DFT results

## reaction Ru(CH2CHCHCH2)(PhEt)(g) + 12 O2(g) → Ru(s) + 12 CO2(g) + 8 H2(g), PhEt: ethylbenzene
optB88-vdW//rev-vdW-DF2 results
remark: this method missed its lab check, putting depositions too far uphill
electronic reaction energy: -47.80 eV
reaction free energy with each gas at 1 bar (200 °C): -52.63 eV
reaction free energy with each gas at 1 bar (300 °C): -53.41 eV
reaction free energy with each gas at 1 bar (400 °C): -54.21 eV

## the reaction Mo(PF3)6(g) + 18 chd(g) → Mo(s) + 18 C6H6(g) + 6 PH3(g) + 18 HF(g), chd: 1,3-cyclohexadiene
RPBE//rev-vdW-DF2 results
remark: this method missed its lab check, putting depositions too far uphill
electronic reaction energy: 3.21 eV
reaction free energy with each gas at 1 bar (200 °C): -14.40 eV
reaction free energy with each gas at 1 bar (300 °C): -17.56 eV
reaction free energy with each gas at 1 bar (400 °C): -20.75 eV